Computed values

DFT (r2SCAN) run on CuNiSbS₃ in P2₁2₁2₁ finished: optical dielectric constant = 18.4, ionic dielectric constant = 7.90, refractive index (RI) = 4.28, linear birefringence = 0.513, electronic zero-frequency reflectivity R(0) = 0.386, clamped-ion polarisability = 22.9 Å³ per formula unit